First-principles data

When HgGa2S2Se2 (C2) is calculated with DFT-PBEsol, the volume is 23.7 Å³/atom.
We ran DFT-r2SCAN on Cs5AuBr4 (I4/mmm) and found that its volume is 48.8 Å³/atom.